Compound; Case; Theory; Remark; Forward activation barrier from the adsorbed reactant [eV]
reaction O2* → 2 O* on Ru(0001) precovered with 1.3 chd per nm²; 1.59 nm² cell, chd: 1,3-cyclohexadiene; r2SCAN+rVV10//rev-vdW-DF2; "the same calculation in rev-vdW-DF2 missed its lab check on clean surfaces' barriers; an adsorbed state may be short-lived; the search may have missed a lower arrangement of the layer; the saddle is mainly another motion than the bond's breaking"; 0.01